With r2SCAN+SOC, we obtain for hexagonal As1 Ga1 Hf4 N2(11-20) (P-6m2) (4.9 Å slab) a WF of 3.64 eV.
With SevenNet-l3i5 (machine-learned potential), we obtain for tetragonal Ca5 Pd4 Rh1 (P4/mmm) a bulk modulus K of 62 GPa.
Calculations on tetragonal Al3 Ir1 La1(100) (I4mm) (4.3 Å slab) with vdW-DF-C09 yield a WF of 2.78 eV.
Calculations on a sheet of GdSI (Pmmn) (1 layer) with HSE06+D3(BJ) yield an EA of 3.77 eV.
With r2SCAN, we obtain for trigonal Co1 Ir1(10-11) (P-3m1) (8.8 Å slab) a DOS within ~0.2 eV of EF of 1.038 states/eV per atom, a spin polarisation in the vicinity of the Fermi level of -19.61 % and a largest single-site spin moment (m_max) of 2.176 Bohr magnetons.
Calculations on Sn substituting for P (site 3 of 3) in Ga6Al2N5P3 (Cm) (1 in 6) with HSE06 yield a substitutional energy of 3.81 eV.
With PET-MAD-S 1.6 (machine-learned potential), we obtain for monoclinic Hg1 Ir1 La2 Rh2 (C2/m) a bulk modulus K of 121 GPa.
With HSE06+D3(BJ), we obtain for a bismuth-on-tin substitution in monoclinic Ge1 S2 Se4 Sn2 (C2/m) (1-in-6 replacement) (remark: doubtful) a cell spin magnetic moment of 0.000 Bohr magnetons and a largest single-site spin moment (m_max) of 0.000 Bohr magnetons.
Calculations on an antimony-on-titanium substitution in n = 2 Ruddlesden–Popper Sr3Ti2O7 (1-in-8 replacement) with PET-OMat-S+D3(BJ) (machine-learned potential) yield a substitutional energy of 5.30 eV.
With HSE06, we obtain for a (100) thin film of Cd1 K2 Si1 Te4 (~13 Å thick, indexed on the ordered crystal's axes, outermost Te replaced by Se) a theoretical direct gap Eg,dir of 2.387 eV.
Calculations on Ba3AlO (Pm-3m) with r2SCAN yield an atomic volume of 32.7 A^3/atom.
Calculations on a neutral Zn vacancy (site 1 of 2) in Sc2Zn3Si (Fmmm) (36-atom cell) with vdW-DF2 yield a DOS within ~0.4 eV of EF of 0.571 states/eV per atom.